Calculated properties

a-Si3N4 with 4.3 NH2/nm² and 4.3 NH/nm², reaction [C11H19O2]* + MoO2Cl2 → Cl* + [C11H19O2]MoO2Cl at a full inhibitor layer of 2,2,6,6-tetramethyl-3,5-heptanedione (enol) (bound by Hthd + NH2* → C11H19O2* + NH3; 1.7 per nm²), less one molecule per cell,, surface cell area 1.16 nm²; r2SCAN+rVV10 (remark: one patch of a glass that a learned potential made; the reference layer relaxed to a lower form; the slab has a lower form); Mo–O distance between the reacting atoms in the transition state 3.86 Å; Cl–Si distance between the reacting atoms in the transition state 2.57 Å; Mo–Cl distance between the reacting atoms in the transition state 2.90 Å; O–Si distance between the reacting atoms in the transition state 1.90 Å